* aqueous reaction H2O + H10N6OSi4 (SMILES O[Si]12N[SiH]3N[SiH](N[SiH](N3)N1)N2) → H12N6O2Si4 (SMILES N[SiH]1N[SiH]2N[SiH](N1)N[Si](O)(O)N2), un-ionized molecules at 1 M in pure water, without explicit solvation: ωB97M-V/C-PCM//B3LYP-D4 (remark: checked against only a few measurements) ΔrG(25 °C) -86.7 kJ/mol